First-principles data

PBEsol predicts that rhombohedral intermetallic Hg2IrCu3 [R-3m, No. 166] has a volume of 15 Å³/atom.

HSE06 predicts that La2Cu [P-3m1] (remark: doubtful) has a mean Fermi velocity of 4.114 10⁵ m/s.